Computed values

According to optB88-vdW//rev-vdW-DF2, Ru(CH2CHCHCH2)(CO)3* dissociation to Ru(CH2CHCHCH)(CO)3* + H* on H/Ru(0001) with an initial coverage of 10.1 H atoms/nm² (1.59 nm² cell) (remark: the same calculation in rev-vdW-DF2 missed its lab check on clean surfaces' barriers; the search may have missed a lower arrangement of the layer) has a transition-state energy relative to the gas-phase reactant of -2.59 eV and a change in transition-state energy from the clean surface, with both energies relative to the gas of 1.07 eV. At the HSE06 on r²SCAN+rVV10 geometries level, Pca21 ZrO2 with N replacing 1.56% of the anions and H replacing 1.56% of the anions (stress-free, Zr32O62NH cell, uniform polarization reversal with the polar and spacer layers swapping roles) shows a calculated E_gap (at the transition state) of 4.90 eV. According to r2SCAN, the Br_O defect in c-In2O3 (net spin 1 μB at charge +2 and 0 μB at charge +1) (remark: one charge would lose its carrier to a band; from an extrapolated curve; such barriers missed their lab check, and real ones can be far lower) has an E_b (Marcus), electron capture, q = +2 of 0.32 eV. At the HSE06-D3(BJ)//r²SCAN+rVV10 level, the reaction H2 → H* + H* (dissociative adsorption) on bare β-Ga2O3(010) surface (1.37 nm² cell) (remark: not checked against measurements; a product with both H on O may be much lower) shows a reaction energy ΔE, separated reactants → product of -1.10 eV. At the optB88-vdW on rev-vdW-DF2 geometries level, an ordered monolayer of the carboxylic acid C7H6O2 (R-COOH → RCOO* + ½ H2, R = phenyl) on bare Au(111) (4.58 molecules per nm², 2 per cell) (remark: not checked against measurements; noisy by about 0.05 eV; without the herringbone reconstruction) shows a bare-surface work function Φ_0 of 5.50 eV. At the harmonic transition-state theory on r²SCAN+rVV10//rev-vdW-DF2 level, SiH3CH3(a) → CH3(a) + SiH3(a) on Si-terminated NiSi2(111) with 1.7 adsorbed PF3 per nm² (1.15 nm² cell) (remark: the same calculation in rev-vdW-DF2 missed its lab check on clean surfaces' barriers) shows a lg(k_fwd/s⁻¹) at 200 °C of -5.6, a lg(k_fwd/s⁻¹) at 300 °C of -2.7, a lg(k_fwd/s⁻¹) at 400 °C of -0.7 and a log10 of the unblocked reaction probability per gas-surface encounter at 300 °C (no blocking by the layer) of -14.8. According to r2SCAN, Ru substituting for Si at the coincidence interface of tetragonal MoSi2(110) with Si-terminated 3C-SiC(111) (most stable site, one solute atom per 0.71 nm², matched at 4:9 surface cells, rotated by 0.1°, SiC strained by -2% and -2.3%) (remark: an idealized interface, with no sites tried inside the SiC; may not be fully relaxed) has a distance from the Ru solute to the nearest Si atom of 2.35 Å, a distance from the Ru solute to the nearest Mo atom of 2.47 Å, a QTAIM charge of the Ru solute of -0.72 e, an atomic magnetic moment of the Ru solute, Hirshfeld partitioning of 0.00 μ_B and a site volume of the Ru solute from Voronoi tessellation of 14.5 Å^3. According to PBEsol, the band of the C-C stretch of CH bonded to two C (mixed with the bend of CH bonded to two C; the highest in wavenumber of 3 such; 2 modes per cell) at the reacting site after the step N-H* + SiPh(OMe)3 → N-SiPh(OMe)2* + MeOH on β-phase Si3N4 (0001) surface with areal densities of 6.0 NH2/nm² and 6.0 NH/nm² (1.5 nm² cell) (remark: the product may have lower forms) has a mean length of the bonds involved in the stretch of 1.397 Å. At the r2SCAN level, the (B_Al–Mg_Al) defect complex in AlN (charge -1, atom: B with 4 N at 1.59 to 1.73 Å, part of the defect) shows a ground-state partial charge on boron from Bader analysis of 2.14 e. At the r²SCAN molecular dynamics level, one impact of a neutral 50 eV Ar atom on amorphous SiO2 slab bearing 1.4 free OH groups per square nanometer (incident at 75° from the normal, on a line that passes 1.09 Å from O 0.7 Å below the top and 0.87 Å from Si 1.7 Å below the top, slab at 0 K) (remark: not checked against measurements; one trajectory, not a mean; a learned potential made the glass) shows an exit angle of the scattered Ar from the surface normal of 53 degrees and a θ_scat of reflected Ar (measured from the incident direction) of 57 degrees. According to PBE0-D3(BJ)//ωB97X-D3(BJ), the gas-phase dissociative ionization e⁻ + GeMe3(dmp) → GeMe3 + dmp⁺ (rearranged) + 2 e⁻ (dmp: 3-dimethylaminopropyl) (remark: not checked against measurements) has a 0 K thermochemical threshold energy of 8.24 eV. At the r²SCAN+rVV10 level, the reaction H(g) + H* → H2(g) (abstraction by a radical) at a surface Sn atom next to Ge on H-covered Ge(001)-2×1 (2.56 nm² cell) (remark: this method missed its lab check on barriers; no saddle was found) shows an activation barrier from the start of the path of 0.00 eV. At the PBE0-D3(BJ) on r²SCAN+rVV10 geometries level, the reaction Ta-N + HCl → Ta-Cl + H-N of one molecule with one Ta-N bond in Ta3N5 in non-crystalline form (at one 2.04 Å bond picked as typical, with the attacked Ta bonded to 5 N, and the leaving N to 4 Ta at angles of 97°, 98° and 140° to the bond) (remark: a learned potential made the glass) shows a calculated zone-center band gap of the bare supercell before adding the molecule of 2.97 eV. According to ωB97M-V//PBE0-D3(BJ), the gas-phase reaction GaMe2(StBu) → GaMe2(SH) + Me2C=CH2 (remark: not checked against measurements) has a Gibbs free energy change of the reaction at 298 K and 1 bar of 7 kJ/mol. At the RPBE//rev-vdW-DF2 level, AlH2Br adsorbed on Al-terminated D023-ZrAl3(110) (remark: the same calculation in rev-vdW-DF2 missed its lab check on binding energies) shows a harmonic-oscillator adsorption free energy at 10 Pa, 200 °C of -0.40 eV, a harmonic-oscillator adsorption free energy at 10 Pa, 300 °C of -0.14 eV and a harmonic-oscillator adsorption free energy at 10 Pa, 400 °C of 0.13 eV. At the optB88-vdW//rev-vdW-DF2 level, NbF5 adsorbed on Si-terminated NbSi2(10-12) precovered with 6.5 CH3 per nm² (1.53 nm² cell) (remark: the same calculation in rev-vdW-DF2 missed its lab check on clean surfaces; the surface itself rearranges; an adsorbed state may be short-lived; may include a further rebuilding of the surface) shows a ΔE_ads (negative for stable adsorption) of -0.61 eV. At the LAK on r²SCAN geometries level, ZnO in the P63mc structure containing 5.9×10²⁰ calcium impurities per cubic centimeter on 1.39% of the zinc lattice positions (periodic array of neutral dopants, at the undoped r2SCAN lattice, no spin-orbit coupling) (remark: not checked against measurements) shows a conduction band velocity normalized to the undoped band's at the level one electron per dopant would reach (corrected for the dopant array's band folding) of 1, an unfolded conduction band (CB) weight at the Fermi level for an electron density equal to the dopant density of 98 %, a proportion of conduction-band wavefunction weight on Ca sites at E_F assuming one electron per dopant of 0.2 % and a contribution of the replaced host atom to the conduction band before doping, at the Fermi level for one electron per dopant of 0.7 %. According to r2SCAN, Sb on a Si site at the Si-terminated NiSi2(111)/N-terminated TiN(111) coincidence interface (most stable site, one solute atom per 0.88 nm², matched at 7:12 surface cells, rotated by 10.9°, TiN strained by -2.8% and -2.8%) (remark: an idealized interface, with no sites tried inside the TiN) has a distance from the Sb solute to the nearest N atom of 2.08 Å, a distance from the Sb solute to the nearest Ni atom of 2.49 Å, a distance from the Sb solute to the nearest Si atom of 2.82 Å, a QTAIM charge of the Sb solute of 0.76 e and a site volume of the Sb solute from Voronoi tessellation of 16.6 Å^3. At the r²SCAN on r²SCAN+rVV10 geometries level, one H2 molecule in silicon-rich hydrogenated amorphous silicon nitride (SiN:H) with 13% H (modelled as Si52N56H16) (at one cell's bottleneck, centred 1.35 Å from the nearest atom of the undisturbed glass, closest contact H to H 1.55 Å) (remark: not checked against measurements; the glass is a bond-switching model; what the saddle joins is unconfirmed; a lower path may be missing; the top is approximate, as no saddle converged) shows an activation energy for permeation, from the gas phase to the top of the easiest path through the glass of 2.23 eV and an energy barrier for diffusion along the easiest path through the glass (highest point minus lowest-energy site) of 2.21 eV. At the ωB97M-V/C-PCM//B3LYP-D4 with no outer waters and a literature proton hydration energy level, the loss of H⁺ from [Au(C3H4N2)(H2O)]⁺ to give [Au(C3H4N2)(OH)] in water (ligand, in any protonation state: pyrazole) (remark: the same calculation in ωB97M-V/SMD missed its lab check) shows an acid dissociation exponent at 25 °C of 1.4. According to TASK, near-interface V_O in an Al2O3/SiO2/Si(001) heterostructure (2.6 Å into the amorphous SiO2 from interface 4, the lower (001) face of Si against SiO2, at a site bonded to 2 Si) (remark: one site in one model; shallow levels aren't counted) has a q for all E_F within the Si band gap of 0.00 e. According to r²SCAN with semicore states, a Zn atom (bonded to 4 O at 1.90 to 2.03 Å) in non-crystalline In–Ga–Zn oxide with [In]:[Ga]:[Zn] = 1:2:1 (defect-free, quenched sample 8) (remark: such values missed their lab check; a learned potential made the glass) has a ⁶⁷Zn quadrupolar coupling constant C_Q of 30.4 MHz. According to rev-vdW-DF2//r²SCAN+rVV10, the reaction CoH2* → CoH2(g) at the added Co atom (originally bonded to 4 Cl) on CoCl2(10-14) with one added CoCl2 unit (1.49 nm² cell) (remark: not checked against measurements; a state may be metastable; another spin state is close in energy) has a desorption energy of the etching product of 3.51 eV. According to r²SCAN+rVV10, HfO2 (polar orthorhombic Pca2₁) doped with In on 6.25% of the cation sublattice and charge-balanced by vacancies on 1.56% of O sites ((001) film at +2% biaxial strain, one quasi-random Hf30In2O63 cell, uniform polarization reversal through the tetragonal structure) (remark: not checked against measurements; the tetragonal structure is no minimum here, so the path may pass by others) has a ΔE between final and initial polarization states, E_final − E_initial, with dopants kept on their original sites of 0.3 meV per formula unit and a c-axis spontaneous polarization, half the polarization change on switching of 43.3 μC cm⁻². According to r²SCAN on r²SCAN+rVV10 geometries, the reaction Si-Si + CH3OH → Si-OCH3 + H-Si of one molecule with one Si-Si bond in Si40C44H60 model of a-SiC:H at 42 at% H (at one 2.39 Å bond picked for a low transition state, with the attacked Si bonded to 2 C and 2 Si, and the leaving Si to 1 H, 2 C and 1 Si at angles of 98°, 116° and 116° to the bond) (remark: the same calculation in r2SCAN+rVV10 missed its lab check on reaction energies; the glass is a bond-switching model) has an overall reaction energy from the free gas molecule and guest-free glass to the product (negative if downhill) of 0.01 eV. According to RPBE on rescaled r²SCAN geometries, a free-standing 3.04 nm thick (111) film of ZrN (Fm-3m) (23 atomic layers, both faces Zr-terminated, 300 K, current along [10-1]) (remark: not checked against measurements; functionals differ widely on its moments; another spin state competes) has a Sharvin conductance per unit width of 24.2 G₀/nm, a ballistic Landauer conductance per cross-sectional area G/A of 0.611 ×10¹⁵ S/m², a conductance per unit cross section relative to bulk in the ballistic limit of 0.549, a conductivity normalised by its bulk value at the same constant τ of 0.327 and a percentage of ballistic conductance from the spin channel that dominates transport of 50 %. According to TASK on r²SCAN+rVV10 geometries, a polar orthorhombic Hf0.5Zr0.5O2(111) thin film (space group Pca2_1) with iridium (111) top and bottom electrodes shorted together (6 cation planes thick, ordered alloy, fcc Ir strained to fit the film, abrupt single-domain model, polarization counted from cubic fluorite, with 1/2 O removed and 1/2 F added for each outermost cation at its top interface, polarized away from the top interface) (remark: the same calculation in HSE06 missed its lab check) has a Φ_n (P pointing away from the interface) of 2.20 eV, an electron Schottky barrier height with polarization pointing toward the interface of 2.68 eV, a p-type SBH (polarization away from the interface) of 3.10 eV and an E_F − E_V at the interface that the polarisation points towards of 2.62 eV. According to r²SCAN+rVV10 on rev-vdW-DF2 geometries, an ordered monolayer of the thiol C12H26S (R-SH → RS* + H*, R = dodecyl, H* on a surface anion) on uncoated RuO2(110) substrate (3.4 molecules per nm², 2 per cell) (remark: not checked against measurements; r2SCAN+rVV10's magnetism here may be an artefact; without spin, though the layer may be magnetic) has an energy change per molecule on reaction of the gas with the uncoated surface (negative if energy is released) of -3.16 eV. According to PBEsol on HSE06 geometries, the (Si_C–Ti_Si) defect complex in 4H-SiC (P63mc) (4H polytype, charge -1, spin 1/2, on the quasi-cubic site of C and the quasi-cubic site of Si, about Cs symmetry, nucleus: Si with 4 C at 1.83 to 1.90 Å, 3.23 Å from the atom with the most spin, mean of 2 alike) has a N↑ − N↓ in the atom's Voronoi cell of 0.008 electrons. According to HSE06 ΔSCF on r²SCAN+rVV10 geometries, a surface P atom (bonded to H and 3 In; 0.4 Å below the adsorbate-free surface's top heavy atom) beside the adsorbed product of the step H2S → SH* + H* (H2S dissociates at a bond to H) on bare InP (110) substrate (coverage 0.68 per nm²) (remark: its lab check passed, but had no case like this; the product may have lower forms) has an E_B(P 2p3/2) (adsorbate-free surface E_vac = 0, calibrated to one experimental line) of 134.06 eV and a P 2p3/2 relative binding energy (substrate line set to zero) of 0.72 eV. At the r²SCAN+rVV10 level, the reaction Si-O + H2S → Si-SH + H-O of one molecule with one Si-O bond in amorphous SiOCN with 11% H (modelled as Si40O40N18C10H14) (at one 1.68 Å bond picked for a low product, with the attacked Si bonded to 2 O, 1 N and 1 C, and the leaving O to 2 Si at an angle of 153° to the bond) (remark: this method missed its lab check on reaction energies; the glass is a bond-switching model) shows a Gibbs free energy of reaction at 25 °C with each gas at 1 bar of 0.38 eV, a Gibbs free energy of reaction at 400 °C with each gas at 1 bar of 0.99 eV and a Gibbs free energy of reaction at 900 °C with each gas at 1 bar of 1.75 eV. According to transition-state theory on r²SCAN+rVV10, the reaction OH* + EtOH → OEt* + H2O (surface group's replacement) on hydroxylated anatase TiO2(001), OH_t density = 4.7 nm⁻² (t = terminal) (1.28 nm² cell) (remark: not checked against measurements; the products lie above the transition state) has a log10 of the reaction rate per free site in s⁻¹ from the gas at 1 Torr and 400 °C of 4.4, a log₁₀ of the first-order rate constant for reaction from the adsorbed state, in s⁻¹, at 100 °C of 8.8, a log₁₀ of the first-order rate constant for reaction from the adsorbed state, in s⁻¹, at 200 °C of 9.7, a log₁₀ of the first-order rate constant for reaction from the adsorbed state, in s⁻¹, at 300 °C of 10.2 and a log₁₀ of the first-order rate constant for reaction from the adsorbed state, in s⁻¹, at 400 °C of 10.6.